Computed values

PBE predicts that NbW3S4Se4 in Pm (+0.75% uniaxial strain along [010]) has a computed band gap E_g of 0.00 eV.
PBE predicts that orthorhombic MnFePt2Ni4 in Pmm2 has a cell parameter a of 3.678 Å, a unit-cell edge length b of 3.725 Å, a lattice parameter c of 7.363 Å, a D_calc of 12.11 g/cm³ and a mean nearest-neighbour distance of 2.540 Å.
optB88-vdW gives orthorhombic Cu2MnSn in Cmcm (-2.25% biaxial (100) strain at constant perpendicular cell length) a computed band gap E_g of 0.00 eV.
LDA gives orthorhombic ordered CdS0.25Se0.75 in Pmm2 (remark: doubtful: it includes the strain energy of another functional's geometry) a formation energy per atom of -0.34 eV atom⁻¹.
PBEsol gives tetragonal ordered Hf0.75Ti0.25O2 in P-4m2 (12 GPa) (remark: doubtful) a hole effective mass (harmonic mean over directions) of 1.098 m_0.
MACE-MPA-0 (machine-learned potential) gives trigonal In2AlBi3 in P3m1 a compression modulus of 34 GPa.
PBE predicts that tetragonal SnAl2HfO6 in P4/mmm has an electron effective mass m* of 0.49 m_0.
PBE predicts that orthorhombic ordered NaBiS1.5Se0.5 in Imm2 (+1.6% uniaxial strain parallel to [001]) has a V/N of 25.1 Å³ per atom.
LDA gives hexagonal WVSe4 in P-6m2 (with the lattice vectors of WVS4) a net magnetization of 0.00 μB/atom.
HSE06 predicts that a sheet of CrSBr (+1.2% uniaxial strain in its plane, at right angles to a shortest lattice vector) has a net magnetization of 1.00 μB/atom.
r2SCAN gives orthorhombic Cu3Ni3In2Sb2 in Pmm2 a computed band gap E_g of 0.00 eV.
PET-MAD-S 1.6 (machine-learned potential) gives MgZn in P-6m2 a V/N of 18.0 Å³ per atom.
MACE-MPA-0 (machine-learned potential) gives NbZr2SnO8 in Amm2 a formation energy per atom of -2.81 eV atom⁻¹.
PBEsol+SOC predicts that Cu3Au-type TiPt3 (remark: doubtful) has a D(E) averaged from about 0.2 eV below to about 0.2 eV above E_F of 0.343 states/eV per atom and a Fermi-surface average of v_F of 2.474 10⁵ m/s.
LDA predicts that trigonal AlBN2 in P3m1 (5 GPa) has a hole effective mass (harmonic mean over directions) of 0.921 m_0.
PBEsol gives a 2D sheet of vanadium diselenide (VSe2) a D(E) averaged from about 0.2 eV below to about 0.2 eV above E_F of 0.645 states/eV per atom, a spin polarization near E_F of -14.77 % and a largest atomic spin magnetic moment of 0.374 μ_B.